First-principles data

Q: What does r2SCAN meta-GGA give for SrGaSn (P3m1, #156)?
A: The permittivity at 633 nm (ε1) is 5.0 and the permittivity at 633 nm (ε2) is 21.